Mg2CdZnSe2S2 (Cm), 4 + 4 superlattice / r²SCAN / mean interatomic distance between sulfur and its 6 nearest neighbouring atoms: 2.648 Å / mean interatomic distance between selenium and its 6 nearest neighbouring atoms: 2.728 Å
LiGaSeS (No. 13), 2:2 superlattice / GGA-PBEsol / mean interatomic distance between sulfur and its 6 nearest neighbouring atoms: 2.553 Å / mean interatomic distance between selenium and its 6 nearest neighbouring atoms: 2.656 Å